Computed values

Q: What does r²SCAN shifted to the HSE06 gap with spin–orbit coupling give for Pb3O2I2 (Pnma, no. 62)?
A: The calculated onset above band gap is 0.23 eV, the onset of direct absorption at 10 per μm is 3.10 eV, the direct absorption at 589 nm is 0.00 per μm and the efficiency of an ideal solar cell 0.5 μm thick by direct absorption is 6.9 %.

Q: What does r²SCAN shifted to the HSE06 gap give for LaMg2ZnP3 (P63/mmc, no. 194)?
A: The calculated onset above band gap is 0.93 eV, the onset of direct absorption at 10 per μm is 2.16 eV, the direct absorption at 589 nm is 5.9 per μm and the efficiency of an ideal solar cell 0.5 μm thick by direct absorption is 9.9 %.

Task: estimate the r²SCAN+rVV10 shifted to the HSE06 gap result for Sr3Sb2Te2S4 (R-3m, no. 166).
Answer: calculated onset above band gap 0.33 eV, onset of direct absorption at 10 per μm 2.01 eV, direct absorption at 589 nm 14 per μm and efficiency of an ideal solar cell 0.5 μm thick by direct absorption 26.0 %

Q: What does r²SCAN+rVV10 shifted to the HSE06 gap give for K3Ce2InS6 (C2/m, no. 12)?
A: The calculated onset above band gap is 0.03 eV, the onset of direct absorption at 10 per μm is 4.92 eV, the direct absorption at 589 nm is 0.00 per μm and the efficiency of an ideal solar cell 0.5 μm thick by direct absorption is 5.2 %.

Q: What does r²SCAN+U shifted to the HSE06 gap give for Y5Co2O12 (P1)?
A: The calculated onset above band gap is 0.03 eV, the onset of direct absorption at 10 per μm is 2.03 eV, the direct absorption at 589 nm is 15 per μm and the efficiency of an ideal solar cell 0.5 μm thick by direct absorption is 26.2 %.

Q: What does r²SCAN shifted to the HSE06 gap with spin–orbit coupling give for K5PPo (P4/mmm, no. 123)?
A: The calculated onset above band gap is 0.19 eV, the onset of direct absorption at 10 per μm is 2.20 eV, the direct absorption at 589 nm is 8.8 per μm and the efficiency of an ideal solar cell 0.5 μm thick by direct absorption is 21.8 %.

Q: What does r²SCAN+U shifted to the HSE06 gap give for thulium manganite (P63cm, no. 185) (remark: 4f levels left out)?
A: The calculated onset above band gap is 0.01 eV, the onset of direct absorption at 10 per μm is 4.06 eV, the direct absorption at 589 nm is 0.00 per μm and the efficiency of an ideal solar cell 0.5 μm thick by direct absorption is 9.3 %.

Q: What does r²SCAN+U shifted to the HSE06 gap give for Ti2O2F3 (Cc, no. 9)?
A: The calculated onset above band gap is 0.24 eV and the onset of direct absorption at 10 per μm is 1.84 eV.

Q: What does r²SCAN+rVV10 shifted to the HSE06 gap give for RbLiAg2Te2 (C2/m, no. 12)?
A: The calculated onset above band gap is 0.37 eV, the onset of direct absorption at 10 per μm is 2.08 eV, the direct absorption at 589 nm is 11 per μm and the efficiency of an ideal solar cell 0.5 μm thick by direct absorption is 23.7 %.

Task: estimate the r²SCAN shifted to the HSE06 gap with spin–orbit coupling result for CaPb2I6 (R-3m, no. 166).
Answer: calculated onset above band gap 0.04 eV, onset of direct absorption at 10 per μm 2.76 eV, direct absorption at 589 nm 0.00 per μm and efficiency of an ideal solar cell 0.5 μm thick by direct absorption 17.5 %

Q: What does r²SCAN shifted to the HSE06 gap with spin–orbit coupling give for TaO2At (Cmcm)?
A: The calculated onset above band gap is 0.40 eV, the onset of direct absorption at 10 per μm is 1.64 eV, the direct absorption at 589 nm is 14 per μm and the efficiency of an ideal solar cell 0.5 μm thick by direct absorption is 22.8 %.

Task: estimate the r²SCAN+U shifted to the HSE06 gap result for WP4O12 (C2/c, no. 15).
Answer: calculated onset above band gap 1.53 eV, onset of direct absorption at 10 per μm 4.80 eV, direct absorption at 589 nm 0.00 per μm and efficiency of an ideal solar cell 0.5 μm thick by direct absorption 1.5 %

Task: estimate the r²SCAN+rVV10 shifted to the HSE06 gap result for C4H16I4N2O2Sn (P21/c, no. 14).
Answer: calculated onset above band gap 0.02 eV, onset of direct absorption at 10 per μm 2.20 eV, direct absorption at 589 nm 9.4 per μm and efficiency of an ideal solar cell 0.5 μm thick by direct absorption 30.2 %

Task: estimate the r²SCAN+rVV10 shifted to the HSE06 gap result for RbGeSbTe3 (P21/m, no. 11).
Answer: calculated onset above band gap 0.31 eV, onset of direct absorption at 10 per μm 1.55 eV, direct absorption at 589 nm 33 per μm and efficiency of an ideal solar cell 0.5 μm thick by direct absorption 23.3 %

Task: estimate the r²SCAN+rVV10 shifted to the HSE06 gap result for BiCdSe2I (C2/m, no. 12).
Answer: calculated onset above band gap 0.24 eV, onset of direct absorption at 10 per μm 2.64 eV, direct absorption at 589 nm 0.026 per μm and efficiency of an ideal solar cell 0.5 μm thick by direct absorption 15.4 %

Task: estimate the r²SCAN+U+rVV10 shifted to the HSE06 gap result for Cs4FeSbCl12 (P4/mmm, no. 123).
Answer: calculated onset above band gap 0.26 eV, onset of direct absorption at 10 per μm 3.75 eV, direct absorption at 589 nm 1.7 per μm and efficiency of an ideal solar cell 0.5 μm thick by direct absorption 17.3 %

Task: estimate the r²SCAN+rVV10 shifted to the HSE06 gap result for MnS2 (P21/m).
Answer: calculated onset above band gap 0.70 eV, onset of direct absorption at 10 per μm 1.68 eV, direct absorption at 589 nm 33 per μm and efficiency of an ideal solar cell 0.5 μm thick by direct absorption 12.7 %

Q: What does r²SCAN+rVV10 shifted to the HSE06 gap give for SrLaAgSe3 (Cmcm, no. 63)?
A: The calculated onset above band gap is 0.46 eV, the onset of direct absorption at 10 per μm is 3.38 eV, the direct absorption at 589 nm is 0.00 per μm and the efficiency of an ideal solar cell 0.5 μm thick by direct absorption is 7.0 %.

Task: estimate the r²SCAN+rVV10 shifted to the HSE06 gap result for Tl3Ce2NpS6 (C2/m).
Answer: calculated onset above band gap 0.15 eV, onset of direct absorption at 10 per μm 3.16 eV, direct absorption at 589 nm 0.00 per μm and efficiency of an ideal solar cell 0.5 μm thick by direct absorption 10.8 %

Task: estimate the r²SCAN+rVV10 shifted to the HSE06 gap result for Cs5Tc2N6 (C2/c).
Answer: calculated onset above band gap 0.03 eV, onset of direct absorption at 10 per μm 3.10 eV, direct absorption at 589 nm 0.76 per μm and efficiency of an ideal solar cell 0.5 μm thick by direct absorption 14.2 %

Q: What does r²SCAN+U shifted to the HSE06 gap give for Mn6O7F5 (C2, no. 5)?
A: The calculated onset above band gap is 0.13 eV, the onset of direct absorption at 10 per μm is 3.01 eV, the direct absorption at 589 nm is 0.00 per μm and the efficiency of an ideal solar cell 0.5 μm thick by direct absorption is 10.0 %.

Q: What does r²SCAN shifted to the HSE06 gap give for Ba2RhO3F (P4/nmm, no. 129)?
A: The calculated onset above band gap is 0.63 eV, the onset of direct absorption at 10 per μm is 2.31 eV, the direct absorption at 589 nm is 0.00 per μm and the efficiency of an ideal solar cell 0.5 μm thick by direct absorption is 12.4 %.

Task: estimate the r²SCAN+rVV10 shifted to the HSE06 gap result for Ag2TcI6 (R-3, no. 148).
Answer: calculated onset above band gap 0.09 eV, onset of direct absorption at 10 per μm 1.53 eV, direct absorption at 589 nm 18 per μm and efficiency of an ideal solar cell 0.5 μm thick by direct absorption 30.6 %

Task: estimate the r²SCAN+rVV10 shifted to the HSE06 gap result for AgAu2F12 (P-1).
Answer: calculated onset above band gap 0.02 eV, onset of direct absorption at 10 per μm 2.84 eV, direct absorption at 589 nm 0.00 per μm and efficiency of an ideal solar cell 0.5 μm thick by direct absorption 11.8 %

Task: estimate the r²SCAN shifted to the HSE06 gap result for RbKAgF6 (Cm, no. 8).
Answer: calculated onset above band gap 0.33 eV, onset of direct absorption at 10 per μm 2.67 eV, direct absorption at 589 nm 0.00 per μm and efficiency of an ideal solar cell 0.5 μm thick by direct absorption 8.9 %

Q: What does r²SCAN+rVV10 shifted to the HSE06 gap give for FrGeCl3 (R3m, no. 160)?
A: The calculated onset above band gap is 0.02 eV, the onset of direct absorption at 10 per μm is 3.30 eV, the direct absorption at 589 nm is 0.00 per μm and the efficiency of an ideal solar cell 0.5 μm thick by direct absorption is 9.7 %.

Q: What does r²SCAN+rVV10 shifted to the HSE06 gap give for Tl2PbThSe4 (P2/m, no. 10)?
A: The calculated onset above band gap is 0.49 eV, the onset of direct absorption at 10 per μm is 2.78 eV, the direct absorption at 589 nm is 1.5 per μm and the efficiency of an ideal solar cell 0.5 μm thick by direct absorption is 17.0 %.

Task: estimate the r²SCAN+rVV10 shifted to the HSE06 gap result for LaSbS3 (P21/c).
Answer: calculated onset above band gap 0.51 eV, onset of direct absorption at 10 per μm 3.22 eV, direct absorption at 589 nm 0.00 per μm and efficiency of an ideal solar cell 0.5 μm thick by direct absorption 6.8 %

Q: What does r²SCAN shifted to the HSE06 gap give for BaPd2S3 (P41212, no. 92)?
A: The calculated onset above band gap is 0.47 eV, the onset of direct absorption at 10 per μm is 2.57 eV, the direct absorption at 589 nm is 0.00 per μm and the efficiency of an ideal solar cell 0.5 μm thick by direct absorption is 13.0 %.

Q: What does r²SCAN shifted to the HSE06 gap give for Ag3In3SnS8 (R-3m)?
A: The calculated onset above band gap is 0.19 eV, the onset of direct absorption at 10 per μm is 3.24 eV, the direct absorption at 589 nm is 2.3 per μm and the efficiency of an ideal solar cell 0.5 μm thick by direct absorption is 23.5 %.

Task: estimate the r²SCAN shifted to the HSE06 gap result for Pr3IrO7 (Cmcm, no. 63) (remark: 4f levels left out).
Answer: calculated onset above band gap 0.02 eV, onset of direct absorption at 10 per μm 2.27 eV, direct absorption at 589 nm 1.5 per μm and efficiency of an ideal solar cell 0.5 μm thick by direct absorption 29.9 %

Task: estimate the r²SCAN shifted to the HSE06 gap result for Bi2MoO6 (Cmce).
Answer: calculated onset above band gap 0.31 eV, onset of direct absorption at 10 per μm 3.09 eV, direct absorption at 589 nm 2.4 per μm and efficiency of an ideal solar cell 0.5 μm thick by direct absorption 21.2 %